Calculated properties

| Crystal | Symmetry | Functional | Remark | Result |
|---|---|---|---|---|
| orthorhombic copper(II) tantalate | Pmmm | r2SCAN+U | - | field gradient Vzz (Ta) 13.7 ×10²¹ V/m²; field gradient's asymmetry (Ta) 0.01; quadrupole coupling size (Ta) 1051 MHz; highest NQR line (Ta) 225 MHz |
| Ir4Sn3Sr2Zn | P-4m2 | DFT (r2SCAN) | - | volume 21.4 Å³ per atom |
| C10H9Cl4N3Pt | P21/m | r2SCAN+rVV10 | - | mean Bader basin volume (Pt) 13.6 Å³; mean Bader basin volume (C) 9.8 Å³; mean Bader basin volume (N) 12.0 Å³; mean Bader basin volume (H) 5.4 Å³; mean Bader basin volume (Cl) 29.9 Å³ |
| Cl9Cs3Fe2 | P-3m1 | r2SCAN+U+rVV10 | - | distance to the next valence band of its spin 0.00 eV |
| PdRhSbSnSr | P4/nmm | DFT (r2SCAN) | - | colour CIELAB (L*) 78; colour CIELAB (a*) -1; colour CIELAB (b*) 18; colour CIELAB (C*) 18 |
| Au2FePd2 | I4/mmm | DFT (r2SCAN) | - | field gradient Vzz (Fe) 1.07 ×10²¹ V/m²; field gradient's asymmetry (Fe) 0.00; field gradient Vzz (Pd) -0.93 ×10²¹ V/m²; field gradient's asymmetry (Pd) 0.00; quadrupole coupling size (Pd) 14.9 MHz; highest NQR line (Pd) 4.46 MHz |
| AgCl6Li2Tl | R3 | DFT (r2SCAN) | - | nearest neighbours (Li–Cl) 2.52 Å; nearest neighbours (Tl–Cl) 2.59 Å; nearest neighbours (Ag–Cl) 2.63 Å |
| holmium vanadate | I41/amd | DFT (r2SCAN) | 4f levels left out | energy above hull 0.0 meV/atom; density 5.92 g/cm³ |
| SrAu2Bi2 | I4/mmm | r2SCAN+rVV10 | - | field gradient Vzz (Sr) 3.77 ×10²¹ V/m²; field gradient's asymmetry (Sr) 0.00; quadrupole coupling size (Sr) 27.8 MHz; highest NQR line (Sr) 4.63 MHz; field gradient Vzz (Bi) -38.8 ×10²¹ V/m²; field gradient's asymmetry (Bi) 0.00 |
| Pd2ScSi | Pnma | DFT (r2SCAN) | - | mean interband ε2 from 800 to 2500 nm 32 |
| VO2F | Pnma | r2SCAN+rVV10 | - | nearest neighbours (V–O) 1.57 Å; nearest neighbours (V–F) 1.73 Å |
| NbW6Mo5 | Immm | DFT (r2SCAN) | - | absorption of a small sphere in water (400 to 700 nm) 10 μm²/μm³; absorption of a small sphere in water (700 to 1350 nm) 4.5 μm²/μm³ |